Calculated properties

Formula  Space group  Case  Theory  Remark  Result
Ta  P4$_{2}$/mnm, tetragonal  point defect Ag$_\text{i}$  RPBE on r2SCAN geometries  not checked against measurements  solution energy of Ag relative to bulk Ag 4.29 eV
hydroxylated (101) face of α-cristobalite (SiO$_{2}$) bearing 4.9 Q³ silanols per nm²  -  etch step (*O)3SiF + H2O(g) → (*O)2SiF(OH) + *OH (H2O breaking the Si-O back bond; biaxially strained by +4%), simulation cell of 1.76 nm²  r2SCAN+rVV10  the reference surface relaxed to a lower form  Δμ$_{⊥}$ per cell (initial surface → adsorbed products, outward positive) 0.28 e Å
solution-phase reaction H$_{2}$O$_{2}$ + SiF(OH)(OSiH$_{3}$)$_{2}$ → SiF(OH)(OOH)(OSiH$_{3}$) + SiH$_{3}$(OH) (solvent: water)  -  purely implicit solvation in pure water, undissociated molecules at 1 M  ωB97M-V/SMD//B3LYP-D4  checked against only a few measurements  free energy of reaction ΔG$_{r}$ (T = 25 °C) 34.1 kJ/mol; ΔE$_{rxn}$ (electronic) 34.6 kJ/mol
the aqueous cleavage of the Si-O bond of Si(OH)3-OC(O)CH3 (a cluster model of deposited SiO2) by H3PO4  -  3 further explicit waters, etchant at 1 mol/L, associative path  r2SCAN-D4/SMD//B3LYP-D4  this method missed its lab check; in ωB97M-V/SMD it lies below a neighboring minimum, so is no barrier from that side  Gibbs free energy ΔG at 25 °C of the second transition state, involving cleavage of the Si–O bond and 2 hydrogen transfers, referenced to infinitely separated reactants 9.1 kJ/mol
AlN  F-43m, cubic  Sn_Al at the (111) intrinsic stacking fault, +1 charge state, referenced to the corresponding bulk site on the energetically favored side of the polar fault  r2SCAN (VASP)  not checked against measurements; uncertain by about 0.02 eV from the potential step across the fault  segregation energy in a hexagonally stacked layer 0.3 Å from the fault centre towards the cation face 0.377 eV; relative energy of the site in a hexagonally stacked layer 2.2 Å from the fault centre towards the anion-terminated face 0.514 eV; site energy at 2.8 Å from the fault center toward the cation face (cubic stacking) 0.120 eV; site energy E$_{site}$ in cubic (ABC) stacking at a distance of 4.7 Å from the central plane of the fault in the anion-face direction 0.519 eV; site energy E$_{site}$ in cubic (ABC) stacking at a distance of 12.3 Å from the central plane of the fault in the anion-face direction 0.517 eV
(2×1)-reconstructed Si$_{0.5}$Ge$_{0.5}$(100) with each dimer atom capped by a single H  -  N atom (in C4H13N2Si; bonded to 2 C and Si; one of 2 alike) of the adsorbed product of the step Si-H* + SiH(NMe2)3 → Si-SiH(NMe2)2* + HNMe2, surface coverage 0.82 nm⁻²  HSE06 ΔSCF on r2SCAN+rVV10 geometries  its lab check passed, but had no case like this; one random arrangement of the alloy; the product may have lower forms  binding energy E$_{b}$ of the nitrogen 1s level with respect to the vacuum level of the surface without adsorbates (calibrated to one measured line) 402.88 eV
Ge–O bond cleavage by F⁻ in the germanium silicate cluster model GeF$_{3}$-OSi(OH)$_{3}$ in aqueous solution  -  with 3 extra explicit water molecules and 1 M etchant, via an associative route  LC-ωPBE-D3(BJ)/SMD//B3LYP-D4  this method missed its lab check; no saddle was found, so a constrained structure stands in for it; in ωB97M-V/SMD it lies below a neighboring minimum, so is no barrier from that side  Gibbs free energy change at 25 °C from the separated reactants to transition state 1 (Ge-F bond-forming step) 12.3 kJ/mol
Si(110) with an overlayer of SiO$_{2}$  -  O atom (bonded to 2 Si at 1.62 to 1.66 Å with an angle of 136°; 3.8 Å from the defect's centre; 0.2 Å into the amorphous SiO2 from the interface) at interstitial H (charge -1; 1.3 Å into the amorphous SiO2 from the interface) in a stack  HSE06 ΔSCF  atoms' shifts narrowly missed their lab check; one small model of the interface  ΔBE(O 1s) vs. the interior mean of defect-free amorphous SiO$_{2}$ -1.33 eV
HfO2  Pca21  Ti on Hf's site next to Zr on Hf's site, charge -1, spin 1/2, about C1 symmetry, nucleus: Ti with 7 O at 2.03 to 2.39 Å, part of the defect and with the most spin  r2SCAN on HSE06 geometries  the electron may be partly the host's own  N↑ − N↓ in the atom's Voronoi cell 0.891 electrons
gaseous SiHMe(OEt)2  -  name: diethoxy(methyl)silane (DEMS)  binary-encounter-Bethe (BEB) theory on G0W0 levels//ωB97X-D3(BJ)  not checked against measurements  total ionisation cross section σ$_{ion}$ for 100 eV electrons 21.1 Å²; total ionisation cross section σ$_{ion}$ for 200 eV electrons 16.9 Å²; total ionisation cross section σ$_{ion}$ for 500 eV electrons 9.98 Å²; total ionisation cross section σ$_{ion}$ for 1000 eV electrons 6.06 Å²
isolated Ta adatom on Pt(111) under 1.5% biaxial tensile strain  -  -  DFT-PBEsol  -  adatom–Pt bond length (shortest) at the lowest-barrier diffusion transition state 2.33 Å; height above the topmost atom of the clean surface at the saddle point of the lowest-barrier hop 1.59 Å; net Bader charge at the saddle point of the lowest-energy hopping path 1.36 e; unsigned Hirshfeld spin moment of the adatom in the transition state for the easiest hop 0.00 Bohr magnetons
bare (0001)-oriented slab of hexagonal La$_{2}$O$_{3}$  -  C atom (bonded to H and 2 C, and to La of the surface) of intact adsorbed acetylacetone (enol), surface coverage 0.83 nm⁻²  r2SCAN ΔSCF on r2SCAN+rVV10 geometries  its lab check passed, but had no case like this; at best metastable, as a reacted form is lower; a little less sure, as it converged slowly  binding energy E$_{b}$ of the carbon 1s level with respect to the vacuum level of the surface without adsorbates (calibrated to one measured line) 288.22 eV
polar orthorhombic (Pca21) ZrO2 with Zn on 3.12% of the cation sites and W on 3.12% of the cation sites  -  stress-free, one quasi-random Zr30ZnWO64 cell, uniform polarization reversal with the polar and spacer layers swapping roles  HSE06 on r2SCAN+rVV10 geometries  not checked against measurements; the band's highest image may be no saddle; may be too low, as this method's own top may lie elsewhere; another path to the same state is lower  energy barrier for polarization reversal 20.8 meV per formula unit
BH2 adsorbed on Ir(111) precovered with 2.5 Me-amd per nm²  -  1.61 nm² cell, Me-amd: N,N'-dimethylacetamidinate  rev-vdW-DF2  this method missed its lab check on clean surfaces; the clean surface's cell may differ in width  E$_{ads}$ − E$_{ads}$(clean surface), positive if weaker 0.17 eV
ordered Hf$_{0.5}$Zr$_{0.5}$O$_{2}$  P-1, triclinic  point defect Pt$_\text{Hf}$, chemically ordered alloy, growth conditions giving the lowest formation energy, Δμ(Pt) = 0 eV, Δμ(Hf) = -9.21 eV with respect to elemental Pt and Hf  r2SCAN with HSE06 band edges  not checked against measurements  energy of formation for net charge +2 with the electron chemical potential at the VBM 0.13 eV; energy of formation for net charge +1 with the electron chemical potential at the VBM 0.46 eV; energy of formation for net charge 0 with the electron chemical potential at the VBM 1.43 eV; energy of formation for net charge -1 with the electron chemical potential at the VBM 4.77 eV; energy of formation for net charge -2 with the electron chemical potential at the VBM 7.30 eV; energy of formation for net charge -3 with the electron chemical potential at the VBM 12.26 eV
amorphous InGaZnO$_{4}$ cooled from the melt at 270 K/ps  -  Zn atom (bonded to 4 O; 3.80 Å from the defect) at an O vacancy with one H 4.0 Å away (charge -1; as H on metal; the missing O was bonded to 2 In and 1 Ga; the metals nearest to the vacant site are Zn at 1.7 Å, In at 2.0 Å, In at 2.5 Å, Zn at 3.0 Å and Ga at 3.5 Å)  HSE06 on r2SCAN geometries  such values missed their lab check; a learned potential made the glass; it may ionize in a larger cell; metals trap two of the electrons, and in HSE06 such forms are almost never as stable as charge +1  zinc-67 quadrupolar coupling C_Q -13.5 MHz